{"formula": "near-interface N_O in an a-HfO2/a-InGaZn4O7 stack", "case": "3-coordinated site (all Hf) in amorphous HfO2, 0.7 Å away from interface 2", "xc": "HSE06", "remark": "one site in one model; a metastable level; includes a wider rearrangement of the stack; not converged with the cell's size; its depth differs with its charge; this method missed its lab check", "defect level (+3/+2) above E_V of a-InGaZn4O7 [eV]": 2.16, "trap level (+3/+2) below E_C of a-InGaZn4O7 [eV]": 0.31, "defect level (+3/+2) above E_V of a-HfO2 [eV]": 2.16, "trap level (+3/+2) below E_C of a-HfO2 [eV]": 3.39}